When Br5 I1 Li2 Te1 (Cm, No. 8) (+1% uniaxial strain along [100]) is calculated with PET-OMat-S+D3(BJ) (machine-learned potential), the lowest optical phonon at the zone centre (negative if imaginary) is 59.53 cm⁻¹.

We ran DFT-PBEsol on Cu3 Fr1 S2 (P-3m1, No. 164) and found that its lowest optical phonon at the zone centre (negative if imaginary) is 50.90 cm⁻¹, its mean electronic relative permittivity is 5.354 and its long-wavelength refractive index (mean over directions) is 2.314.

We ran DFT-PBEsol on ZrSiO4 (I41/amd) (+4.5% biaxial strain in the (110) plane) and found that its lowest optical phonon at the zone centre (negative if imaginary) is 152.6 cm⁻¹, its mean electronic relative permittivity is 4.309 and its long-wavelength refractive index (mean over directions) is 2.076. When unstrained ZrSiO4 (zircon, I41/amd) is measured, the electronic permittivity is 3.84 (above 10^12 Hz) and the refractive index is 1.923 (white light).

When Au2AgAl (C2/m) (on the lattice of Au2AgZn) is calculated with DFT-PBEsol, the lowest optical phonon at the zone centre (negative if imaginary) is 79.19 cm⁻¹.